Calculated properties

PET-MAD-S 1.6 (machine-learned potential) predicts that Ag4TaVP2O12 in Cm, No. 8 (remark: doubtful: the cell and its end members may not have kept one structure) has a ΔE_mix vs. C2/m Ag2VPO6 and C2/m Ag2TaPO6 of 5.274 meV/atom.